Crystal & System & Method & Remark & Initial-state Zn 1s binding-energy shift (relative to its element's mean in the defect-free film) [eV] & Initial-state Zn 1s binding-energy shift (relative to the same atom without the defect) [eV] \\
\hline
amorphous In-Ga-Zn oxide (In:Ga:Zn = 3:1:2) & Zn atom (bonded to 4 O; 2.82 Å from the defect) at interstitial H (charge -1; as H on metal; nearest metals In at 1.8 Å, Zn at 1.8 Å, In at 2.8 Å, Zn at 2.8 Å and Zn at 3.0 Å) & r2SCAN & not checked against measurements; a learned potential made the glass; usually not the lowest form at this charge; includes a lasting rearrangement of the glass; without the cell's charged background, about 0.2 eV higher per unit of positive charge; with the core hole its sign may differ & 0.14 & 0.18 \\